Calculated properties

At the r²SCAN level, heavily N-doped Si3Ge (P-4m2) with 1.04% substitution on the Si sublattice (3.8×10²⁰ cm⁻³) (ordered alloy, periodic array of neutral dopants, site beside 4 Si, at the undoped r2SCAN lattice, site symmetry m, no spin-orbit coupling) (remark: not checked against measurements; another form is close in energy, and other methods may prefer it; one dopant per cell can't show mixed charge states) shows a free-carrier-to-dopant ratio n_free/N_dop (carriers in host bands) of 0.00.